DFT results

Q: What does RPBE give for Ru at the coherent twin boundary of a Σ3 (111)[11̄0] symmetric tilt bicrystal of fcc Rh (solute coverage 1.33 atoms/nm²) (remark: the same calculation in r2SCAN missed its lab check; the solute's site lies off the boundary plane)?
A: The segregation energy from its most stable site in bulk Rh (negative if bound) (most stable site) is -0.02 eV.